DFT results

r2SCAN+rVV10, from the optical spectrum run on hexagonal CaPtP (P-6m2) finished: plasma energy of the free electrons = 5.48 eV
r2SCAN run on orthorhombic BaRhIn2 (Cmcm) finished: density = 7.45 g/cm³, energy above competing phases = -13 meV/atom, cohesive energy = 3.66 eV/atom, states at Fermi level = 0.45 per eV per atom